gaseous GaCl2⁺, singlet, cation of: gallium dichloride; ωB97X-D3(BJ); zero-point energy: 0.080 eV